DFT results

| Formula | Symmetry | Case | Theory | Remark | Result |
|---|---|---|---|---|---|
| S-doped GaN (P63mc, 2.78% of N sites substituted, 1.2×10²¹ cm⁻³) | - | periodically doped with neutral impurities, r2SCAN cell parameters from before doping, excluding SOC | r2SCAN | not checked against measurements | no. of mobile electrons per dopant atom 1 |
| the gas-phase dissociative ionization e⁻ + YCp → Y⁺ + Cp + 2 e⁻ | - | - | CCSD(T)//ωB97X-D3(BJ) | not checked against measurements; a ground state's spin is unsure | thermodynamic energy threshold E_thr at 0 K 10.37 eV |
| second transition state in the aqueous cleavage of the Si-O bond of Si(OH)2-O in the ring Si(OH)2O(SiH2O) (a cluster model of strained SiO2) by OH⁻ | - | 3 further explicit waters, etchant at 1 mol/L, associative path; at this point: H transfer | B3LYP-D4/C-PCM | - | d(Si–O) for the bond to the leaving group 1.726 Å; imag. freq. (abs. value) 752 cm⁻¹ |
| amorphous Ga-Zn oxide (Ga:Zn = 2:1) | - | O vacancy (charge +1; the missing O was bonded to 2 Ga and 2 Zn; nearest metals Ga at 1.8 Å, Zn at 2.1 Å, Ga at 2.4 Å, Zn at 2.5 Å and Ga at 3.4 Å) | HSE06 | not checked against measurements; a learned potential made the glass | energy above the average of the two neighbouring charge states (positive values indicate a form that is never stable) 0.62 eV |
| a-Al2O3 slab with 7.2 surface OH per nm² | - | reaction [C3H4F3S]* + MoCl5 → Cl* + [C3H4F3S]MoCl4 at a full inhibitor layer of CF3C2H4SH (bound by CF3C2H4SH + OH* → C3H4SF3* + H2O; 2.7 per nm²), in-plane cell area 1.11 nm² | optB88-vdW//r2SCAN+rVV10 | not checked against measurements; one patch of a glass that a learned potential made; the slab has a lower form | reaction energy between isolated reactants and isolated products -0.41 eV |
| Ru_3 cluster on the clean m-ZrO2(-111) surface | - | no reaction with the surface | rev-vdW-DF2 | the same calculation in r2SCAN+rVV10 missed its lab check; its magnetic state differs between methods; the flat form isn't level | energy of the heaped or upright form less the flat-lying form 0.45 eV |
| surface-hydroxylated m-HfO2(001) having 7.6 bridging hydroxyls (OH) per nm² and then taking up 7.6 HCl/nm² | - | removal of one surface atom as H2O(g), 1.05 nm² slab cell | r2SCAN+rVV10 | not checked against measurements; an upper bound | E_removal (easiest site found, any ligands from the surface) 1.77 eV |
| bare Ru(0001) | - | reaction HfCl4 → HfCl3* + Cl* at a full inhibitor layer of methanesulfonic acid (bound by MeSO3H → CH3SO3* + ½ H2; 5.7 per nm²), less one molecule per cell,, 1.57 nm² cell | r2SCAN+rVV10 | not checked against measurements; a product has no bond to the surface, and might desorb; includes a rearrangement of the surface; the inhibitors move aside, over an unknown barrier | energy of the adsorbed products relative to the separated reactants -1.17 eV |
| clean Si-Co-Si trilayer-terminated CoSi2(111) | - | B atom (in BCl2; bonded to 2 Cl, and to Co of the surface) of reacted BCl3 (split into BCl2 (on Co and Si) and Cl (on Co and Si)), adsorbed at a surface density of 0.91 × 10¹⁴ per cm² | RPBE ΔSCF on r2SCAN+rVV10 geometries | not checked against measurements; other products may be lower | XPS chemical shift of B 1s vs. B bonded to 3 Cl in BCl3(g) (adsorbate-free surface work function added) -4.09 eV |
| layered hexagonal (held flat) AlN with Zn on 33.3% of the cation sites and Ta on 16.7% of the cation sites | - | stress-free, one quasi-random Al24Zn16Ta8N48 cell | LDA | not checked against measurements | a lattice parameter 3.354 Å; lattice constant c 4.358 Å |
| the gas-phase dissociative ionization e⁻ + CuCl(CNMe) → CuCl⁺ + CNMe + 2 e⁻ | - | CNMe: methyl isocyanide | B2GP-PLYP-D3(BJ)//ωB97X-D3(BJ) | not checked against measurements | thermodynamic energy threshold E_thr at 0 K 12.54 eV |
| elementary step AlH(CH3)2Cl* + Rh(PF3)2* → Al(CH3)2Cl* + RhH(PF3)2* on Al/Rh-terminated RhAl(110) | - | - | harmonic transition-state theory on optB88-vdW//rev-vdW-DF2 | the same calculation in rev-vdW-DF2 missed its lab check on barriers; a bond is so stretched that an adsorbate may be little more than its pieces; the barrier may be far too high, as the path may not begin at the reactant's lowest pose; only an estimate, as no saddle converged | log10 k_fwd (s⁻¹ per site, unit coverages) at 200 °C -3.7; log10 k_fwd (s⁻¹ per site, unit coverages) at 300 °C -1.0; log10 k_fwd (s⁻¹ per site, unit coverages) at 400 °C 0.9 |
| the gas-phase dissociative electron attachment e⁻ + InH3(SMe2) → InH3⁻ + Me2S | - | - | ωB97M-V//ωB97X-D3(BJ) | not checked against measurements | thermodynamic energy threshold E_thr at 0 K 0.13 eV |
| hexagonal Ti2P | P-62m | crystal structure from r2SCAN | LAK + Boltzmann transport with a constant mean free path | not checked against measurements | transverse orbital magnetoresistance ratio averaged over three axes for field times mean free path of 100 T nm 1.8 %; transverse orbital magnetoresistance ratio averaged over three axes for field times mean free path of 1000 T nm 52 %; orbital LMR at B × MFP = 100 T nm (mean of three axes) 0.84 %; orbital LMR at B × MFP = 1000 T nm (mean of three axes) 17 % |
| gaseous TeCl(NEtMe) | - | name: chloro(ethylmethylamido)tellurium | B2GP-PLYP-D3(BJ)//ωB97X-D3(BJ) | not checked against measurements; the ion is at best metastable | IE_ad 7.70 eV |
| perovskite SrTiO3 with 1 Ti replaced by Zr in a supercell of 4 formula units | - | P4 phase, (001) film, biaxial strain of -3% | r2SCAN+rVV10 | not checked against measurements; for one orientation of the dopants | max. O displacement from ideal site 0.46 Å |
| the aqueous cleavage of the Si-O bond of SiF3-OSi(OSiH3)3 (a cluster model of SiO2) by F⁻ | - | 3 further explicit waters, etchant at 1 mol/L, associative path | ωB97M-V/SMD//B3LYP-D4 | this method missed its lab check | electronic energy of the pre-reaction complex with respect to the separated reactants -50.4 kJ mol⁻¹; relative electronic energy of the first intermediate (adduct, separated reactants = 0) -124.3 kJ mol⁻¹; electronic energy of transition state 2, where the silicon–oxygen bond forms, relative to infinitely separated reactants -107.6 kJ mol⁻¹; Eel(INT2, adduct) − Eel(separated reactants) -137.1 kJ mol⁻¹; relative electronic energy of TS3 (transfer of 3 H, separated reactants = 0) -89.3 kJ mol⁻¹; ΔE(IM3, adduct) relative to separated reactants -104.9 kJ mol⁻¹ |
| cubic Al | Fm-3m | vacancy-mediated jump of one Ti solute atom into an adjacent vacant Al site, hop length 2.83 Å, hop vector (0, 0.5, 0.5) in units of the lattice vectors a, b, c | RPBE + a wind-force scattering model | the same calculation in r2SCAN missed its lab check | electron-wind parameter K = ρZ_wind for I ∥ jump vector, counted negative when the wind drives the atom along the electron flow -704 uOhm cm |
| NiCl2 (10-14) | - | 1.44 nm² slab cell | HSE06-D3(BJ)//r2SCAN+rVV10 | - | vacuum-referenced valence-band maximum (VBM) of the slab -7.54 eV; slab EC relative to the vacuum level -3.88 eV |
| pristine Mo(110) | - | reaction MoCl5 → MoCl4* + Cl* at a full inhibitor layer of pivalic acid (bound by tBuCOOH → C5H9O* + O* + ½ H2; 2.6 per nm²), less one molecule per cell,, 1.54 nm² surface unit cell, gas-phase pressure of 10 Pa | transition-state theory on r2SCAN+rVV10 | not checked against measurements; an upper limit; with estimated vibrations | base-10 logarithm of the reactive sticking coefficient, 400 °C 0.0 |
| a-InGaZnO (In:Ga:Zn = 2:1:1) | - | In atom (bonded to 6 O; to 5 O without the defect; 3.17 Å from the defect) at interstitial H (charge -1; as a hydroxyl; nearest metals In at 2.7 Å, In at 2.8 Å, In at 2.9 Å, Ga at 2.9 Å and Ga at 2.9 Å) | r2SCAN | not checked against measurements; a learned potential made the glass; metals trap two of the electrons, and in HSE06 such forms are almost never as stable as charge +1; includes a lasting rearrangement of the glass; without the cell's charged background, about 0.2 eV higher per unit of positive charge; with the core hole its sign may differ | initial-state contribution to the In 1s binding energy shift from the average over In atoms in the defect-free film -0.30 eV; initial-state In 1s core-level shift (CLS) from the same atom's binding energy in the pristine structure -0.50 eV |
| pyrrole adsorbed on amorphous Si3N4 with 4.3 NH2 and 4.3 NH per nm² | - | not dissociated, surface concentration 0.86E14 cm-2 | r2SCAN+rVV10 | one small patch, and a learned potential made the glass; the surface is metastable, as it has a lower form | surface preparation energy (distortion to the adsorption geometry) 0.08 eV; adsorbate strain energy (distortion/interaction analysis) 0.02 eV; interaction energy of the deformed adsorbate and surface -0.89 eV; dispersion component of the adsorption energy from the nonlocal correlation functional -0.29 eV |
| the gas-phase dissociative electron attachment e⁻ + GaH(OEt) → GaH + OEt⁻ | - | - | PBE0-D3(BJ)//ωB97X-D3(BJ) | not checked against measurements | thermodynamic energy threshold E_thr at 0 K 0.78 eV |
| amorphous In-Ga oxide (In:Ga = 1:1) | - | O atom (neighbours Ga at 1.84 Å (which has 4 O), In at 2.08 Å (6 O), In at 2.10 Å (5 O); 2.47 Å from the defect) at an O vacancy (charge 0; the missing O was bonded to 3 In and 1 Ga; nearest metals Ga at 1.7 Å, In at 2.0 Å, In at 2.5 Å, In at 2.7 Å and In at 3.2 Å) | r2SCAN with half a core hole | such values missed their lab check; a learned potential made the glass; it may ionize in a larger cell | O K-edge onset energy relative to that of the same atom in the defect-free cell -0.44 eV; O K-edge XAS spectral centroid relative to that of the same atom in the absence of the defect -0.27 eV |
| bare (010) surface of NiSi (space group Pnma, b < a and b < c) | - | Cl atom (bonded to Si, and to Si of the surface) of intact adsorbed SiMeCl3, adsorbed at a surface density of 0.89 × 10¹⁴ per cm² | r2SCAN ΔSCF on r2SCAN+rVV10 geometries | its lab check passed, but had no case like this; the thin slab distorts; the surface is metastable, as it has a lower form; at best metastable, as a reacted form is lower | Cl 2p3/2 core-level binding energy relative to EF (calibrated against one experimental peak) 199.75 eV |
| amorphous oxide of In and Ga in the atomic ratio 3:1 | - | O atom (bonded to 1 In and 2 Ga; 1.32 Å from the defect) at interstitial H (charge -1; as a hydroxyl; nearest metals Ga at 2.5 Å, Ga at 2.5 Å, In at 2.5 Å, In at 2.6 Å and In at 2.7 Å) | r2SCAN | such values missed their lab check; a learned potential made the glass; metals trap two of the electrons, and in HSE06 such forms are almost never as stable as charge +1 | ¹⁷O QCC (C_Q) -3.38 MHz; ηQ 0.23 |
| PtAl2 | Fm-3m | (100) surface, fluorite-type structure, 17.7 Å slab, with a stepped cut in a cell of 4.17 × 8.34 Å | r2SCAN | - | workfunction (the lower of its 2 distinct values) 4.1 eV; workfunction (the higher of its 2 distinct values) 4.5 eV |
| diamond-cubic Ge | Fd-3m | complex formed by substitutional As and substitutional B, at the measured lattice, charge 0, atom: Ge with 3 Ge at 2.45 to 2.47 Å and 1 As at 2.52 Å, 2.5 Å from the defect | HSE06 ΔSCF on r2SCAN geometries | such values missed their lab check; one k-point can split like atoms by about 0.3 eV | Ge 2p binding energy shift with respect to the pristine bulk 0.32 eV |
| Cu3Au-type HfRh3 | - | - | r2SCAN + spin-orbit coupling + Boltzmann transport | the same calculation in r2SCAN missed its lab check | phonon-limited electrical resistivity at 295 K 11.7 uOhm cm; phonon-limited electrical resistivity at 373 K 15.0 uOhm cm; phonon-limited electrical resistivity at 673 K 27.4 uOhm cm |
| a-InGaZnO4 cooled at a rate of 270 × 10¹² K/s | - | Zn atom (bonded to 5 O; 2.54 Å from the defect) at interstitial H (charge -1; as a hydroxyl; nearest metals Ga at 2.3 Å, Ga at 2.3 Å, Zn at 2.4 Å, Zn at 2.5 Å and In at 3.2 Å) | LAK on r2SCAN geometries | such values missed their lab check; a learned potential made the glass; metals trap two of the electrons, and in HSE06 such forms are almost never as stable as charge +1; includes a lasting rearrangement of the glass; the sign means little, as η is near 1 | ⁶⁷Zn quadrupolar coupling constant C_Q 30.7 MHz |
| a-InGaZnO (In:Ga:Zn = 5:1:6) | - | In atom (neighbours O at 2.03, 2.09, 2.10, 2.16 and 2.37 Å; nearest metal In at 3.09 Å; 2.66 Å from the defect) at interstitial H (charge +1; as a hydroxyl; nearest metals In at 2.6 Å, In at 2.6 Å, In at 2.7 Å, In at 2.8 Å and Zn at 3.5 Å) | HSE06 ΔSCF on r2SCAN geometries | not checked against measurements; a learned potential made the glass; includes a lasting rearrangement of the glass; without the cell's charged background, about 0.2 eV higher per unit of positive charge | In 3d chemical shift in binding energy, referenced to the average of all In sites in the defect-free film 0.29 eV |
| Pt_3 cluster on the clean GaN(10-10) surface | - | no reaction with the surface | rev-vdW-DF2 | the same calculation in r2SCAN+rVV10 missed its lab check | energy of the heaped or upright form less the flat-lying form 0.71 eV |